Computed values

[DFT-r2SCAN] Mg5Pd2Pt (Pbam): mean Bader basin volume (Mg) = 6.1 Å³, mean Bader basin volume (Pd) = 33.7 Å³, mean Bader basin volume (Pt) = 37.1 Å³
[r2SCAN+U+rVV10] ZnMnBr4 (R-3m): volume = 25.9 Å³ per atom
[DFT-r2SCAN] Sn5O(PO4)6 (R-3): electrons per atom (filled shells, Sn 5s) = 0.6, band centre from the valence band top (filled shells, Sn 5s) = -7.96 eV, electrons per atom (filled shells, Sn 5p) = 0.9, band centre from the valence band top (filled shells, Sn 5p) = -5.10 eV, electrons per atom (filled shells, P 3p) = 1.0, band centre from the valence band top (filled shells, P 3p) = -4.93 eV
[DFT-r2SCAN] Y3Ga2Sn2 (Immm): reflectance (450 nm) = 47 %, reflectance (550 nm) = 51 %, reflectance (633 nm) = 50 %, reflectance (650 nm) = 50 %